Simulation summary

Mg2Y2Cu(1 0 0) (Ibam), 12.7 Å thick by BEEF-vdW → work function Φ 3.05 eV
MgSnP (R-3m), (0001) surface, 9.1 Å film by r²SCAN+SOC → E_surf 0.34 J/m²
Y2ScCu3(1 0 1) (P4/mmm), 6.4 Å thick by DFT-r2SCAN → mean nearest-neighbour (NN) spacing 2.718 Å, slab thickness between the outermost nuclei 5.495 Å, shortest interatomic distance 2.544 Å
Y5InAl4 (P4/mmm) by DFT-HSE06 → calculated bandgap energy 0.00 eV
Sc3Ag4Ge2 (P31m), neutral Ag vacancy (9-fold site), 27-atom cell, μi = μi(pure element) by DFT-HSE06 (remark: doubtful: it includes the strain energy of another functional's geometry) → formation enthalpy 0.25 eV
Ag2SiS3 (P21/c) by M06-SX → calculated widest band gap in the vicinity of the Fermi level 2.757 eV, calculated HOMO-LUMO energy gap ΔEHL 2.757 eV
LaAg3In2 (P63/mmc), (10-10) surface, 4.1 Å film by DFT-r2SCAN → E_surf 0.86 J/m²
Hf2Au3Cu(1 1 0) (P4mm), 9.8 Å thick by DFT-r2SCAN → E_surf 1.24 J/m²